Computed values

Formula; System; Method; Remark; ⁶⁷Zn NMR quadrupolar coupling parameter C_Q [MHz]
amorphous InGaZnO4 (cooled at 270 K/ps); Zn atom (bonded to 4 O at 1.93 to 2.12 Å), defect-free, quenched sample 1; r²SCAN with semicore states; "such values missed their lab check; a learned potential made the glass"; 22.2